Computed values

[HSE06-D3//r²SCAN+rVV10] SiH3(NiPr2) on amorphous SiO2 with 4.1 Si-CH3 groups/nm², coverage 0.69 per nm², intact (remark: not checked against measurements; one small patch, and a learned potential made the glass): adsorption energy (negative if bound) = -0.70 eV
[r²SCAN+rVV10] Ru(0001), with a quarter layer of O in hcp hollows (2×2), surface Ru atom (bonded to 9 Ru, and to F of the adsorbate; 1.2 Å below the adsorbate-free surface's top heavy atom) beside intact adsorbed TaF5, coverage 0.99 per nm²: d_min(Ru–Ru) = 2.57 Å, length of the longest ruthenium–ruthenium bond = 2.73 Å, ruthenium–fluorine bond distance to the adsorbate = 2.22 Å
[r²SCAN on HSE06 geometries] rutile GeO2, N_{O} center, charge 0, spin 1/2, about C2v symmetry, nucleus: Ge with 5 O at 1.88 to 1.89 Å and 1 N at 1.93 Å, 1.93 Å from the atom with the most spin (remark: the isotropic part lacks core polarization): isotropic ⁷³Ge hyperfine constant = 14.5 MHz, ⁷³Ge anisotropic hf coupling A_aniso (A∥ = A_iso + 2A_aniso) = 0.51 MHz
[hybrid DFT (HSE06)] c-In2O3, Li_{In} center, charge -1, spin 1/2, on the In site with 6 O at a mean 2.19 Å, about C1 symmetry, nucleus: In with 6 O at 2.11 to 2.20 Å, 2.17 Å from the atom with the most spin (remark: this charge is never the stable one): CQ(¹¹⁵In) = -158 MHz, η = 0.23, net unpaired spin inside the atomic Voronoi polyhedron = -0.009 electrons, local s-channel spin population (PAW-sphere projection) = -0.005 electrons, local p-channel spin population (PAW-sphere projection) = -0.007 electrons, d-orbital spin population in the atom's PAW sphere = -0.001 electrons